Computed values

Formula	Symmetry	System	Method	Wire-grid extinction ratio (ER) at λ = 365 nm [dB]	365 nm transmittance as a wire-grid polarizer [%]
CoTa3S6	P6322	-	Meep, on r²SCAN+rVV10	24.2	68
Cu3AsSeS3	Cm	-	Meep, on r²SCAN	20.8	67
YOs2Si2	I4/mmm	-	Meep, on r²SCAN	21.2	67
MgTa2S4	P-3m1	gap: own, wavelength: 365, period: 100, width: 30, height: 150	Meep, on r²SCAN+rVV10	24.0	68
AcMgPb	I4/mmm	-	Meep, on r²SCAN	32.6	67
NaSr3	Pm-3m	-	Meep, on r²SCAN	4.0	42
Zr8O3N2	C2/m	-	Meep, on r²SCAN	27.3	65
TlLa4Te3	Pm-3m	-	Meep, on r²SCAN+rVV10	13.0	73
MgRhP	Pnma	-	Meep, on r²SCAN+rVV10	23.7	66
LaCuIn	P-62m	-	Meep, on r²SCAN+rVV10	24.7	65
YTiPd	P4/nmm	-	Meep, on r²SCAN	22.2	65
NaSrHg	Pnma	-	Meep, on r²SCAN+rVV10	6.1	49